vanadium antimonate (space group P21/c) by r²SCAN => RMS atomic displacement (V, a axis, 298 K) 0.055 Å, root-mean-square displacement of vanadium atoms along b at 298 K 0.059 Å, rms displacement of V along c at 298 K 0.057 Å, RMS atomic displacement (Sb, a axis, 298 K) 0.050 Å, root-mean-square displacement of antimony atoms along b at 298 K 0.050 Å, rms displacement of Sb along c at 298 K 0.048 Å